Simulation summary

Task: estimate the PBE0-D3(BJ)//ωB97X-D3(BJ) result for the gas-phase dissociative electron attachment e⁻ + Co(NH2) → Co + NH2⁻ (remark: not checked against measurements).
Answer: thermochemical threshold Eth(0 K) 2.17 eV

Q: What does r²SCAN+rVV10 give for polar orthorhombic (Pca21) ZrO2 with Ca on 3.12% of the cation sites and compensating vacancies on 1.56% of the O sites ((111) film at -3% biaxial strain, one quasi-random Zr31CaO63 cell, lowest unconstrained path found for polarization reversal in 32 formula units)?
A: The cell volume per cation at the saddle point is 32.99 Å3 and the calculated band gap (at the transition state) is 4.01 eV.

Task: estimate the LAK ΔSCF on r²SCAN geometries result for an O atom (of a hydroxyl; neighbours In at 2.20 Å (which has 6 O), In at 2.21 Å (5 O), In at 2.36 Å (5 O); H at 0.989 Å; 0.99 Å from the defect) at interstitial H (charge -1; as a hydroxyl; nearest metals In at 2.2 Å, In at 2.4 Å, In at 2.5 Å, In at 3.0 Å and In at 3.4 Å) in amorphous In2O3 (remark: a learned potential made the glass; it may ionize in a larger cell; metals trap two of the electrons, and in HSE06 such forms are almost never as stable as charge +1; without the cell's charged background, about 0.2 eV higher per unit of positive charge).
Answer: O 1s core-level shift (CLS) from the mean O binding energy in the pristine film 1.36 eV

Task: estimate the transition-state theory on r²SCAN+rVV10 result for the reaction Si-H* + Ru(C6H6)(chd) → Si-Ru(C6H6)(chd·H)* (Ru(C6H6)(chd) = (benzene)(1,3-cyclohexadiene)ruthenium) on dimerized Si(100)-(2×1) surface saturated with one H atom per dimer atom (1.18 nm² cell, gas at 10 Pa) (remark: this method missed its lab check on sticking probabilities; a lower path may exist; the product can fall back, so it assumes a further step that takes 1 s; with estimated vibrations).
Answer: log₁₀ of the net reaction rate per surface site (s⁻¹) at 150 °C, side reactions ignored -11.5, log₁₀ of the net reaction rate per surface site (s⁻¹) at 250 °C, side reactions ignored -10.7, log₁₀ of the net reaction rate per surface site (s⁻¹) at 350 °C, side reactions ignored -11.4 and log₁₀ of the net reaction rate per surface site (s⁻¹) at 450 °C, side reactions ignored -11.9